Computed values

Q: What does ωB97M-V//ωB97X-D3(BJ) give for the gas-phase dissociative electron attachment e⁻ + BH(NMe2) → B(NMe2) + H⁻ (remark: not checked against measurements)?
A: The thermochemical threshold at 0 K is 2.10 eV.

Q: What does ωB97M-V//ωB97X-D3(BJ) give for Ti⁻ formation from gaseous Ti(OH) by electron attachment with loss of neutral OH (remark: not checked against measurements; a ground state's spin is unsure)?
A: The thermochemical threshold at 0 K is 4.31 eV.

Task: estimate the PBE0-D3(BJ)//ωB97X-D3(BJ) result for the gas-phase ion-pair formation e⁻ + ZrCpH → ZrH⁺ + Cp⁻ + e⁻ (remark: not checked against measurements).
Answer: thermochemical threshold at 0 K 9.55 eV

Task: estimate the CCSD(T)//ωB97X-D3(BJ) result for the gas-phase electron-impact dissociative ionization CoH(CO) + e⁻ → H⁺ + Co(CO) + 2e⁻ (remark: not checked against measurements).
Answer: thermochemical threshold at 0 K 16.56 eV

Task: estimate the B2GP-PLYP-D3(BJ)//ωB97X-D3(BJ) result for the gas-phase dissociative ionization e⁻ + MoCp(NH2)2 → MoCp(NH2) + NH2⁺ + 2 e⁻ (remark: not checked against measurements; a ground state's spin is unsure).
Answer: thermochemical threshold at 0 K 14.18 eV

Q: What does PBE0-D3(BJ)//ωB97X-D3(BJ) give for the gas-phase dissociative ionization e⁻ + Ir(allyl)(CO)2 → Ir(allyl)(CO)⁺ + CO + 2 e⁻ (remark: not checked against measurements)?
A: The thermochemical threshold at 0 K is 10.13 eV.

Q: What does CCSD(T)//ωB97X-D3(BJ) give for the gas-phase dissociative electron attachment e⁻ + AlFCl2 → AlCl2 + F⁻ (remark: not checked against measurements)?
A: The thermochemical threshold at 0 K is 3.32 eV.

Task: estimate the B2GP-PLYP-D3(BJ)//ωB97X-D3(BJ) result for the gas-phase dissociative ionization e⁻ + TeHPh → TePh + H⁺ + 2 e⁻ (remark: not checked against measurements).
Answer: thermochemical threshold at 0 K 16.14 eV

Q: What does B2GP-PLYP-D3(BJ)//ωB97X-D3(BJ) give for the gas-phase dissociative electron attachment e⁻ + GaMe3(OMe2) → GaMe2(OMe2) + CH3⁻ (remark: not checked against measurements)?
A: The thermochemical threshold at 0 K is 3.34 eV.

Q: What does r²SCAN-D4//ωB97X-D3(BJ) give for the reaction MnBr(CO)(g) + e⁻ → MnBr⁻(g) + CO(g) (remark: not checked against measurements)?
A: The thermochemical threshold at 0 K is -0.21 eV.

Q: What does B2GP-PLYP-D3(BJ)//ωB97X-D3(BJ) give for the gas-phase dissociative ionization e⁻ + HNsBu2 → CH3CH2CH(CH3)NH⁺ (rearranged) + CH3CHCH2CH3 + 2 e⁻ (parent molecule: di-sec-butylamine) (remark: this method's mean absolute error is over its lab check's limit)?
A: The thermochemical threshold at 0 K is 8.05 eV.

Task: estimate the r²SCAN-D4//ωB97X-D3(BJ) result for the gas-phase ion-pair formation e⁻ + VO(OiPr) → V(OiPr)⁺ + O⁻ + e⁻ (remark: not checked against measurements).
Answer: thermochemical threshold at 0 K 11.31 eV

Task: estimate the PBE0-D3(BJ)//ωB97X-D3(BJ) result for the gas-phase dissociative electron attachment e⁻ + In(C5Me5) → In⁻ + C5Me5 (remark: not checked against measurements; an atom's spin-orbit lowering may be too small).
Answer: thermochemical threshold at 0 K 2.38 eV

Q: What does ωB97M-V//ωB97X-D3(BJ) give for dissociative electron attachment to gas-phase WCl5(SH) forming SH⁻ and WCl5 (remark: not checked against measurements; far from the other functionals)?
A: The thermochemical threshold at 0 K is -1.14 eV.

Task: estimate the ωB97M-V//ωB97X-D3(BJ) result for the gas-phase dissociative electron attachment e⁻ + Pd(hfac)2 → Pd(hfac)⁻ + hfac (hfac: hexafluoroacetylacetonato) (remark: not checked against measurements).
Answer: thermochemical threshold at 0 K 1.53 eV

Q: What does B2GP-PLYP-D3(BJ)//ωB97X-D3(BJ) give for the gas-phase dissociative ionization e⁻ + SiCpH3 → SiH3⁺ + Cp + 2 e⁻ (remark: not checked against measurements)?
A: The thermochemical threshold at 0 K is 11.01 eV.